Simulation summary

- amorphous InGaZnO4 with 6.9 OH per nm², band of the rock of CH3 bonded to Si (the lower in wavenumber of 2 such; one mode per cell) at the reacting site after the step O-H* + O-SiMe2(NMe2)* → (O)2SiMe2* + HNMe2 (earlier: SiMe2(NMe2)2 binds at O-H and loses NMe2 as HNMe2), 1.2 nm² cell: r2SCAN+rVV10 (remark: not checked against measurements; one small patch, and a learned potential made the glass; the product may have lower forms) out-of-plane IR intensity per cell 1.8 km/mol
- amorphous SiO$_{2}$ with 4.1 OH/nm², band of the symmetric Si-Cl stretch of Cl bonded to Si (one mode per cell) at the reacting site before the step O-SiHCl2* + H2O → O-SiHCl(OH)* + HCl (earlier: SiHCl3 binds at O-H and loses Cl as HCl), 1.5 nm² supercell: DFT (PBEsol) (remark: not checked against measurements; one small patch, and a learned potential made the glass; less sure, as it couples to atoms that were held; rough, from few k-points) total in-plane IR intensity per cell (both components added) 100 km/mol
- Ru(0001) with hcp-site O at one-quarter-monolayer coverage in a (2×2) arrangement, band of the antisymmetric Pt-C stretch of CH3 bonded to Pt (one mode per cell) at the reacting site after the step Pt(MeCp)Me3 → Pt(MeCp)Me2* + Me*, 1.0 nm² supercell: rev-vdW-DF2 (remark: not checked against measurements; the product may have lower forms) out-of-plane IR intensity per cell 0.1 km/mol
- Si(100)-(2×1) with coadsorbed NH$_{2}$ and H (one pair per dimer, all NH$_{2}$ along one edge of the dimer row), band of the symmetric N-H stretch of NH2 bonded to Si (3 modes per cell) at the reacting site before the step N-H* + SiMe3(NMe2) → N-SiMe3* + HNMe2, 1.2 nm² supercell: rev-vdW-DF2 (remark: not checked against measurements) out-of-plane IR intensity per cell 8.6 km/mol